DFT results

| Crystal | System | Functional | Remark | Result |
|---|---|---|---|---|
| amorphous multicomponent oxide with In, Ga and Zn cations in a mole ratio of 1:4:1 | O atom (bonded to 2 Ga and 1 Zn; 3.26 Å from the defect) at interstitial H (charge +1; as a hydroxyl; nearest metals Ga at 2.4 Å, In at 2.7 Å, Ga at 3.0 Å, Zn at 3.1 Å and Ga at 3.4 Å) | DFT-r2SCAN | not checked against measurements; a learned potential made the glass; without the cell's charged background, about 0.2 eV higher per unit of positive charge; with the core hole its sign may differ | initial-state O 1s core-level shift (CLS) from the mean O binding energy in the defect-free film 0.15 eV; initial-state ΔBE(O 1s) vs. the same atom without the defect 0.18 eV |
| O vacancy with added H near the interface of orthorhombic HfO₂(100) on amorphous SiO₂ | 0.3 Å into the orthorhombic HfO2 from interface 1 | HISS | one site in one model; a metastable level in HSE06; the passivant doesn't stay bonded at the defect; includes a wider rearrangement of the stack; its depth differs with its charge; the same calculation in HSE06 missed its lab check | ε(0/-1) − E_VBM (orthorhombic HfO₂) 4.17 eV |
| excess Sn atom in non-crystalline W₃₆Si₁₄N₅₀ | relaxed from the largest voids, mean over sites | DFT-r2SCAN | a learned potential made the glass | QTAIM charge of Sn at the equilibrium position 1.02 e; volume enclosed by the zero-flux surfaces around Sn at its equilibrium site 19.0 Å^3; atomic magnetic moment of Sn at a local energy minimum 0 μ_B; nearest-neighbor distance of Sn in the relaxed structure 2.22 Å |
| Si(100)-(2×1), with one Cl on each dimer atom | etch step (*Si)2(*SiCl)SiCl + HCl(g) → (*Si)2SiCl2 + *SiHCl (HCl breaking the Si-Si dimer bond; doped with As; As in place of a subsurface Si, two bonds from the site), 1.18 nm² cell | HSE06-D3(BJ)//r²SCAN+rVV10 | a state is metallic, and so sensitive to the k-mesh; for very heavy doping, and the dopant's effect is uncertain by about 0.1 eV; its electronic state is in doubt; its k-points omit Γ, so the gap may be too wide | theoretical thin-slab energy gap with the products still on the surface, taking surface states into account 0.00 eV |
| excess Ag atom in non-crystalline Zr₂Al₂O₇ | charge 0, mean over cells | PBEsol on r²SCAN geometries | not checked against measurements; a learned potential made the glass; charge or spin leaves the guest in some cells | effective migration barrier over 10 Å, measured from the lowest site 2.25 eV |
| conversion of ZnI* + H* to Zn* + HI* over the copper (111) surface | - | RPBE//rev-vdW-DF2 | an adsorbate has partly split; only an estimate, as no saddle converged | activation energy Ea (reference: reactants adsorbed separately) 1.43 eV |
| short-circuited bottom SrRuO₃(001) (SrO-terminated) / tetragonal P4mm BaTiO₃(001) / top SrMoO₃(001) (SrO-terminated) capacitor | 17 cation planes thick, ending in TiO2, cubic perovskite SrRuO3 and cubic perovskite SrMoO3 strained to fit the film, abrupt single-domain model, polarized away from the top interface, reached by spontaneous reversal from the opposite polarity, planes counted from the interface that the polarization points away from | r²SCAN+rVV10 | not checked against measurements | average Bader charge of the cations in cation plane 7 2.29 e; average Bader charge of the cations in cation plane 8 1.56 e; average Bader charge of the cations in cation plane 9 2.29 e; average Bader charge of the cations in cation plane 10 1.56 e; average Bader charge of the cations in cation plane 11 2.29 e; average Bader charge of the cations in cation plane 12 1.56 e |
| amorphous multicomponent oxide with In, Ga and Zn cations in a mole ratio of 1:2:1 | H atom (of a hydroxyl; nearest O at 0.994 and 1.67 Å; its O has In at 2.20 Å (which has 5 O), In at 2.20 Å (6 O), Ga at 2.29 Å (5 O)) at interstitial H (charge -1; as a hydroxyl; nearest metals In at 2.6 Å, In at 2.6 Å, Ga at 2.7 Å, Ga at 2.8 Å and Ga at 3.0 Å) | HSE06 on r²SCAN geometries | such values missed their lab check, which had only other elements; a learned potential made the glass; metals trap two of the electrons, and in HSE06 such forms are almost never as stable as charge +1; includes a lasting rearrangement of the glass | ²H NMR quadrupolar coupling parameter C_Q 0.206 MHz; quadrupole asymmetry parameter η 0.08 |